First-principles data

At the B2GP-PLYP-D3(BJ)//ωB97X-D3(BJ) level, the gas-phase electron-impact dissociative ionization e + WO2Cl → WOCl⁺ + O + 2e (remark: not checked against measurements) shows an Eth (thermochemical, 0 K) of 15.70 eV.
According to ωB97M-V//ωB97X-D3(BJ), the gas-phase dissociative electron attachment e⁻ + TiCl3(O2CH) → TiCl3 + O2CH⁻ (remark: not checked against measurements) has an Eth (thermochemical, 0 K) of 0.32 eV.
According to PBE0-D3(BJ)//ωB97X-D3(BJ), the gas-phase ion-pair formation e⁻ + SnCl3(NSi2H6) → SnCl3⁻ + NSi2H6⁺ (rearranged) + e⁻ (remark: not checked against measurements) has an Eth (thermochemical, 0 K) of 5.04 eV.
According to r²SCAN-D4//ωB97X-D3(BJ), the gas-phase dissociative electron attachment e⁻ + BuPO3H2 → CH2CH2P(O)(OH)2 + C2H5⁻ (parent molecule: butylphosphonic acid) (remark: not checked against measurements) has an Eth (thermochemical, 0 K) of 3.77 eV.
According to ωB97M-V//ωB97X-D3(BJ), the LaCl2⁺ + SiH3 + 2e⁻ channel in electron ionization of gas-phase La(SiH3)Cl2 (remark: not checked against measurements) has an Eth (thermochemical, 0 K) of 8.31 eV.
At the ωB97M-V//ωB97X-D3(BJ) level, the gas-phase dissociative electron attachment e⁻ + CoCl2(tmeda) → CoCl2⁻ + tmeda (tmeda: tetramethylethylenediamine) (remark: not checked against measurements) shows an Eth (thermochemical, 0 K) of -0.26 eV.
According to ωB97M-V//ωB97X-D3(BJ), the gas-phase dissociative ionization e⁻ + CCl2I → CCl2 + I⁺ + 2 e⁻ (remark: not checked against measurements) has an Eth (thermochemical, 0 K) of 11.83 eV.
According to ωB97M-V//ωB97X-D3(BJ), the gas-phase electron-impact dissociative ionization NbS + e⁻ → Nb⁺ + S + 2e⁻ (remark: not checked against measurements; unsure, as CCSD(T) disagrees; an atom's spin-orbit lowering may be too small) has an Eth (thermochemical, 0 K) of 11.76 eV.
At the B2GP-PLYP-D3(BJ)//ωB97X-D3(BJ) level, the gas-phase dissociative electron attachment e⁻ + Te(tBu)F → Te(tBu)⁻ + F (remark: not checked against measurements) shows an Eth (thermochemical, 0 K) of 1.82 eV.
According to ωB97M-V//ωB97X-D3(BJ), the gas-phase ion-pair formation e⁻ + c-C3H6 → C3H5⁺ (SMILES [CH]1CC1) (rearranged) + H⁻ + e⁻ (parent molecule: cyclopropane) (remark: not checked against measurements) has an Eth (thermochemical, 0 K) of 10.64 eV.
According to r²SCAN-D4//ωB97X-D3(BJ), the gas-phase dissociative ionization e⁻ + aniline → Ph + NH2⁺ + 2 e⁻ has an Eth (thermochemical, 0 K) of 15.25 eV.
According to B2GP-PLYP-D3(BJ)//ωB97X-D3(BJ), the gas-phase dissociative electron attachment e⁻ + Sn(iPr) → Sn⁻ + iPr (remark: not checked against measurements) has an Eth (thermochemical, 0 K) of 0.76 eV.